According to transition-state theory on optB88-vdW//r²SCAN+rVV10, the reaction Hf(NMe2)4 → HfC8H24N4(H)* (in which the surface's O-H bond parts, with what it took from the surface in brackets; Hf(NMe2)4 = tetrakis(dimethylamido)hafnium) at a full inhibitor layer of CF3C2H4SH (bound by CF3C2H4SH + OH* → C3H4SF3* + H2O; 3.3 per nm²) on a-HfO$_{2}$ with a surface OH coverage of 6.7 per nm² (1.19 nm² supercell, gas pressure 10 Pa) (remark: not checked against measurements; from a constrained structure, not a true saddle; one patch of a glass that a learned potential made; with estimated vibrations) has an Arrhenius activation energy of the reaction from the adsorbed state at 250 °C of 0.29 eV, a common logarithm of the forward reaction rate coefficient (per second, from the adsorbed state) at 250 °C of 7.1, a log10(k$_{rev}$/s⁻¹) at 250 °C of 7.3 and a log10 of the site-normalised forward rate (s⁻¹) at 250 °C, reverse step neglected of 1.2. According to transition-state theory on r²SCAN+rVV10, the reaction O-[C3H9Si]* + Si(NCO)4 → O-Si(NCO)3* + [C3H9Si]NCO at a full inhibitor layer of (dimethylamino)trimethylsilane (bound by SiMe3(NMe2) + H* → SiC3H9* + C2H7N; 2.8 per nm²) on amorphous SiO2 with 4.1 OH per nm² (1.45 nm² cell, gas at 10 Pa) (remark: not checked against measurements; an unconfirmed saddle; one patch of a glass that a learned potential made; the slab has a lower form; with estimated vibrations) has an Arrhenius activation energy of the reaction from the adsorbed state at 250 °C of 2.44 eV, a log10 of the attempt frequency for reaction from the adsorbed state in s⁻¹ at 250 °C of 10.0, a common logarithm of the forward reaction rate coefficient (per second, from the adsorbed state) at 250 °C of -13.5, a log10(k$_{rev}$/s⁻¹) at 250 °C of -11.3 and a log10 of the reaction probability per surface collision at 250 °C of -24.7. According to transition-state theory on r²SCAN+rVV10, the reaction Hf(NMe2)4 → C8H23HfN4* + H* (by C-H scission; Hf(NMe2)4 = tetrakis(dimethylamido)hafnium) at a full inhibitor layer of 1,3-diisopropylimidazol-2-ylidene (bound by IiPr → IiPr*; 1.3 per nm²) on bare Cu(111) (1.48 nm² cell, gas at 10 Pa) (remark: not checked against measurements; with estimated vibrations) has an Arrhenius activation energy of the reaction from the adsorbed state at 250 °C of 1.38 eV, a log10 of the attempt frequency for reaction from the adsorbed state in s⁻¹ at 250 °C of 9.9, a common logarithm of the forward reaction rate coefficient (per second, from the adsorbed state) at 250 °C of -3.4, a log10(k$_{rev}$/s⁻¹) at 250 °C of 9.6 and a log10 of the reaction probability per surface collision at 250 °C of -14.8. According to transition-state theory on rev-vdW-DF2//r²SCAN+rVV10, the reaction Ru(EtCp)2 → C14H17Ru* + H* (by C-H scission; Ru(EtCp)2 = bis(ethylcyclopentadienyl)ruthenium) at a full inhibitor layer of p-toluidine (bound by toluidine → C7H8N* + ½ H2; 1.9 per nm²) on bare Ru(0001) surface (1.57 nm² supercell, gas pressure 10 Pa) (remark: not checked against measurements; with estimated vibrations) has an Arrhenius activation energy of the reaction from the adsorbed state at 250 °C of 1.46 eV, a common logarithm of the forward reaction rate coefficient (per second, from the adsorbed state) at 250 °C of -1.2, a log10(k$_{rev}$/s⁻¹) at 250 °C of 8.5 and a log10 of the reaction probability per surface collision at 250 °C of -13.3. At the transition-state theory on optB88-vdW//r²SCAN+rVV10 level, the reaction RuCpEt(CO)2 → Ru(C5H5)Et(CO)* + CO* (RuCpEt(CO)2 = dicarbonyl(cyclopentadienyl)(ethyl)ruthenium) at a full inhibitor layer of aniline (bound by aniline → C6H6N* + ½ H2; 4.5 per nm²) on bare TiN(100) (1.78 nm² cell, gas at 10 Pa) (remark: not checked against measurements; from a constrained structure, not a true saddle; with estimated vibrations) shows an Arrhenius activation energy of the reaction from the adsorbed state at 250 °C of 3.77 eV, a common logarithm of the forward reaction rate coefficient (per second, from the adsorbed state) at 250 °C of -24.4 and a log10 of the reaction probability per surface collision at 250 °C of -37.6. At the transition-state theory on rev-vdW-DF2//r²SCAN+rVV10 level, the reaction [C3H2N2]H* + Hf(NMe2)4 → [C3H2N2]Hf(NMe2)3* + HNMe2 (Hf(NMe2)4 = tetrakis(dimethylamido)hafnium) at a full inhibitor layer of imidazole (bound by imidazole → C3H3N2* + ½ H2; 6.1 per nm²), less one molecule per cell, on bare W(110) surface (1.48 nm² supercell, gas pressure 10 Pa) (remark: not checked against measurements; with estimated vibrations) shows an Arrhenius activation energy of the reaction from the adsorbed state at 250 °C of 1.29 eV, a common logarithm of the forward reaction rate coefficient (per second, from the adsorbed state) at 250 °C of -3.9, a log10(k$_{rev}$/s⁻¹) at 250 °C of 9.3 and a log10 of the reaction probability per surface collision at 250 °C of -14.3.